DFT results

According to r²SCAN, IrZnGe2 [Cmcm] has an average atomic basin volume of iridium from Bader analysis of 20.2 Å³, an average atomic basin volume of zinc from Bader analysis of 13.0 Å³ and an average atomic basin volume of germanium from Bader analysis of 15.5 Å³.
According to r²SCAN, CaLa2Ag [Immm] has an average atomic basin volume of calcium from Bader analysis of 17.6 Å³, an average atomic basin volume of lanthanum from Bader analysis of 36.7 Å³ and an average atomic basin volume of silver from Bader analysis of 37.6 Å³.
According to r2SCAN+rVV10, C12H16N6Zn [Fddd] has an average atomic basin volume of zinc from Bader analysis of 11.8 Å³, an average atomic basin volume of carbon from Bader analysis of 9.1 Å³, an average atomic basin volume of nitrogen from Bader analysis of 17.6 Å³ and an average atomic basin volume of hydrogen from Bader analysis of 5.4 Å³.
According to r²SCAN, CmZnAsO [P4/nmm] has an average QTAIM atomic volume of Cm of 18.5 Å³, an average atomic basin volume of zinc from Bader analysis of 13.8 Å³, an average atomic basin volume of arsenic from Bader analysis of 27.0 Å³ and an average atomic basin volume of oxygen from Bader analysis of 12.3 Å³.
At the r²SCAN level, ZrCoBN [P4/nmm] shows an average atomic basin volume of zirconium from Bader analysis of 11.4 Å³, an average atomic basin volume of cobalt from Bader analysis of 10.4 Å³, an average atomic basin volume of boron from Bader analysis of 6.1 Å³ and an average atomic basin volume of nitrogen from Bader analysis of 12.4 Å³.
At the r2SCAN+U level, PbFeZr(PO4)3 [R3c] shows an average atomic basin volume of lead from Bader analysis of 25.8 Å³, an average atomic basin volume of iron from Bader analysis of 7.7 Å³, an average atomic basin volume of zirconium from Bader analysis of 9.9 Å³, an average atomic basin volume of phosphorus from Bader analysis of 2.8 Å³ and an average atomic basin volume of oxygen from Bader analysis of 16.5 Å³.
At the r²SCAN level, BaMgIn [P4/nmm] shows an average atomic basin volume of barium from Bader analysis of 34.4 Å³, an average atomic basin volume of magnesium from Bader analysis of 11.2 Å³ and an average atomic basin volume of indium from Bader analysis of 57.9 Å³.
At the r²SCAN level, YScRuIn [P4mm] shows an average atomic basin volume of yttrium from Bader analysis of 16.2 Å³, an average atomic basin volume of scandium from Bader analysis of 11.4 Å³, an average atomic basin volume of ruthenium from Bader analysis of 26.9 Å³ and an average atomic basin volume of indium from Bader analysis of 30.4 Å³.
According to r²SCAN, RbZn(SO4)Cl [P21/c] has an average atomic basin volume of rubidium from Bader analysis of 27.4 Å³, an average atomic basin volume of zinc from Bader analysis of 11.4 Å³, an average atomic basin volume of sulfur from Bader analysis of 3.5 Å³, an average atomic basin volume of chlorine from Bader analysis of 36.1 Å³ and an average atomic basin volume of oxygen from Bader analysis of 16.8 Å³.
At the r²SCAN level, Cu2C3S3 [P-1] shows an average atomic basin volume of copper from Bader analysis of 13.8 Å³, an average atomic basin volume of carbon from Bader analysis of 9.2 Å³ and an average atomic basin volume of sulfur from Bader analysis of 20.9 Å³.
According to r²SCAN, La6PdCu [I4/mmm] has an average atomic basin volume of lanthanum from Bader analysis of 32.2 Å³, an average atomic basin volume of palladium from Bader analysis of 30.6 Å³ and an average atomic basin volume of copper from Bader analysis of 26.0 Å³.
According to r²SCAN, CaSi [Cmcm] has an average atomic basin volume of calcium from Bader analysis of 15.1 Å³ and an average atomic basin volume of silicon from Bader analysis of 32.4 Å³.